{"formula": "Rh growth on Rh(111) by thermal ALD, half-cycle A: RhCl3, half-cycle B: Si2H6", "case": "doses: 10 Pa for 2 s then 100 Pa for 10 s, with 5 s purges", "xc": "a mean-field microkinetic model on r²SCAN+rVV10//rev-vdW-DF2 (worse than guessing on published processes)", "remark": "this model missed its lab check; some by-products' volatility is assumed; the slab's lower magnetic state isn't used; self-limited growth, with solid RhSi favoured", "net Rh growth per cycle (200 °C) [atoms/nm²]": 7.0}